Task: estimate the r²SCAN+rVV10 result for a (301) slab of AcSBr (Pnma, no. 62).
Answer: surface energy 0.7 J/m2

Q: What does r2SCAN meta-GGA give for a (011̄8) slab of CuScSb (R3m, no. 160)?
A: The surface energy is 1.2 J/m2.

Task: estimate the r2SCAN meta-GGA result for a (110) slab of Zn₂₄S₂₃ (Cm, no. 8).
Answer: surface energy 0.7 J/m2

Q: What does r2SCAN meta-GGA give for a (001) slab of AlZnCu₄ (Pmmn, no. 59)?
A: The surface energy is 1.1 J/m2.

Task: estimate the r²SCAN+U+rVV10 result for the (101) surface of MoSiO5 (P212121).
Answer: surface energy 1.0 J/m2

Q: What does DFT (PBEsol) give for a (101̄2) slab of 413 MAX phase Ti₄AlN₃?
A: The surface energy is 2.2 J/m2.

Task: estimate the r2SCAN meta-GGA result for a (001) slab of Ir₃RuO₈ (Immm, no. 71).
Answer: surface energy 1.6 J/m2

Q: What does r2SCAN meta-GGA give for a (101̄1) slab of SnGdLi (P6₃mc, no. 186)?
A: The surface energy is 1.1 J/m2.